Simulation summary

Crystal	Symmetry	System	Method	Remark	Result
monoclinic (P21/c) ZrO2 with La on 6.25% of the cation sites and Mo on 3.12% of the cation sites	-	stress-free, one quasi-random Zr29La2MoO64 cell	r²SCAN+rVV10	-	average bond distance of Mo to its bonded neighbors 1.934 angstrom
added Ge atom in a-AlN	-	charge +2, Fermi level at the gap centre, ⟨lowest-energy site⟩ averaged over the simulation cells	HSE06 on r²SCAN geometries	not checked against measurements; a learned potential made the glass	solution energy referenced to the isolated Ge atom -1.91 eV
α-quartz SiO₂	-	Ga atom occupying a Si lattice site next to an interstitial Cu atom (Ga_{Si}–Cuᵢ), charge +1, spin 1/2, about C1 symmetry, nucleus: O with 2 Si at 1.63 to 1.64 Å, 2.67 Å from the atom with the most spin	HSE	-	N_p↑ − N_p↓ in the atom's PAW sphere 0.009 electrons
4H-SiC	P63mc	Al on Si's site next to a vacancy of C, in its lowest form at each charge	r²SCAN	not checked against measurements	relaxation volume at charge +1, Fermi level at the top of the valence band 2.2 Å3; trace of the relaxation volume tensor for q = +1, E_F at the CBM 2.6 Å3; gradient of formation energy against tensile biaxial strain, (001) plane, charge +1, p-type limit (E_F at VBM) -106 meV/%; dE^f/dε under [100] uniaxial tension, charge state +1, E_F = E_V -42 meV/%
amorphous Si₂N₂O with surface concentrations [NH₂] = 1.7 nm⁻², [OH] = 3.4 nm⁻² and [NH] = 3.4 nm⁻²	-	etch step (*N)(*O)2SiF + HF(g) → (*N)(*O)SiF2 + *OH (HF breaking the Si-O back bond), Si site, starting neighbours F 1.59 Å, O 1.62 Å, O 1.62 Å, N 1.70 Å, the 1.62 Å bond breaks, 1.18 nm² surface cell	transition-state theory on r²SCAN+rVV10	this method missed its lab check on barriers; a higher saddle may lie on the way; its edge-sharing tetrahedra may be unusually reactive; one patch of a glass that a learned potential made; one site of one small amorphous model; the surface is metastable, as it has a lower form	log base 10 of the number of barrier crossings per second per open site from the gas at 250 °C and 1 Torr -0.1; log base 10 of the number of barrier crossings per second per open site from the gas at 600 °C and 1 Torr 1.0; common logarithm of the rate coefficient in s⁻¹ for crossing the barrier from the adsorbed state at 25 °C -5.4; common logarithm of the rate coefficient in s⁻¹ for crossing the barrier from the adsorbed state at 250 °C 2.4; common logarithm of the rate coefficient in s⁻¹ for crossing the barrier from the adsorbed state at 600 °C 6.6
aqueous reaction SiF3(CH=CH2) + H2O → CH2(=CH2) + SiF3(OH)	-	non-ionized species at 1 mol·L⁻¹ in pure water, solvent not modeled explicitly	r²SCAN-D4/SMD//B3LYP-D4	checked against only a few measurements	ΔG of reaction (25 °C) -95.0 kJ/mol
freestanding (001)-oriented antipolar Pbca HfO₂ thin film with a thickness of 6 cation layers	-	indexed with a = 10.0 Å, b = 5.2 Å, c = 5.0 Å, coverage of 5 H₂O per 52 Å² on each surface	one-shot HSE06 on r²SCAN+rVV10 orbitals and geometries	the same calculation in r2SCAN+rVV10 missed its lab check; the bare film is only metastable	ΔE_ads per H₂O vs. the bare slab (exothermic if negative) -1.235 eV
fcc Ir Σ3(112)[11̄0] symmetric tilt GB with Ti solute	-	substitutional (Ir replaced), solute loading 5.52 atoms per nm²	PBEsol + spin-orbit coupling + Landauer transport	the same calculation in r2SCAN missed its lab check on pure metals' clean boundaries; the solute hardly binds there; the solute's site lies off the boundary plane; may not be converged	solute-induced increase in specific grain boundary resistance 0.382 fΩ m²; resistance-area product 0.984 fΩ m²; mean electron reflection probability 65.2 %; G/A (Landauer) 0.6625 ×10¹⁵ S/m²
MgO	Fm-3m	Ti on Mg's site next to interstitial H, charge -1, spin 1, about C3v symmetry, nucleus: O with 5 Mg at 1.95 to 2.25 Å, 1 H at 2.10 Å and 1 Ti at 2.24 Å, 2.24 Å from the atom with the most spin, mean of 3 alike	DD-PBE0 on HSE06 geometries	-	isotropic ¹⁷O hyperfine constant A_iso 0.86 MHz; uniaxial hyperfine constant b of the oxygen-17 nucleus (A∥ = a + 2b) 1.59 MHz; oxygen-17 quadrupole coupling constant (QCC) 1.36 MHz; net unpaired spin inside the atomic Voronoi polyhedron 0.040 electrons
a-InGaZnO (In:Ga:Zn = 1:4:1)	-	Ga atom (bonded to 4 O; 3.77 Å from the defect) at an O vacancy with one H 2.6 Å away (charge -1; as H on metal; the missing O was bonded to 1 In and 2 Ga; the metals nearest to the vacant site are Ga at 1.4 Å, In at 1.9 Å, Ga at 2.1 Å, Zn at 3.1 Å and Ga at 3.4 Å)	HSE06 on r²SCAN geometries	such values missed their lab check; a learned potential made the glass; metals trap two of the electrons, and in HSE06 such forms are almost never as stable as charge +1; the sign means little, as η is near 1	⁷¹Ga quadrupole coupling constant (C_Q) -19.8 MHz
Ru(dmbd)(CO)2 adsorbed on Al/Ru-terminated RuAl(110)	-	dmbd: 2,3-dimethylbutadiene	rev-vdW-DF2	-	Bader charge on the adsorbate (net) -1.63 e; ΔΦ upon adsorption (1 adsorbate per 1.77 nm²) -0.48 eV; highest adsorbate normal-mode frequency (harmonic approximation) 3117 cm^-1
short-circuited Ru/wz-AlN/Ru heterostructure with all layers (0001)-oriented	-	8 cation planes thick, hcp Ru strained to fit the film, abrupt single-domain model, with 2/3 N added for each outermost cation at its top interface	LDA on r²SCAN+rVV10 geometries	not checked against measurements; such voltages were far off in lab checks, mostly with the wrong sign	built-in bias V_bi (TE minus BE electron barrier, D = 0) -0.64 V
c-BN	-	Be atom occupying a B lattice site next to a C atom occupying a B lattice site (Be_{B}–C_{B}), charge state 0, Cs symmetry	RPBE at r²SCAN's lattice	-	mean C–N distance (defect C to 4 N neighbours) 1.504 angstrom; mean Be–N distance (defect Be to 4 N neighbours) 1.649 angstrom
oxygen vacancy near the SiO₂/Si(111) interface	-	site in the amorphous SiO₂ film, 2.2 Å off interface 2, CN = 2 (Si)	TASK	one site in one model; one charge is only metastable; its rebonding leaves an atom further out short of a bond; the same calculation in HSE06 missed its lab check	Fermi energy relative to the Si VBM at which charge states +2 and 0 are equally stable -0.66 eV
hydroxylated wurtzite ZnO(0001), with 5.6 bridging OH per nm²	-	ordered monolayer of the aminosilane C16H37NSi (O-H* + R-SiMe2(NMe2) → O-SiMe2R* + HNMe2, R = dodecyl)	optB88-vdW on rev-vdW-DF2 geometries	not checked against measurements; the polar slab has an unscreened field; a small difference, which magnifies errors	reaction energy ΔE_r per molecule inserted into the monolayer (from 2.22 to 2.77 molecules/nm², negative if downhill) -2.5 eV
a regular Ge-Ge bond with added H near the interface of GeO2 on Ge(001)	-	1.1 Å into the Ge from interface 1	HSE	one site in one model; the passivant doesn't stay bonded at the defect; not checked against measurements	H detachment energy to a free atom (electron chemical potential at the Ge valence band top, positive if bound) 2.44 eV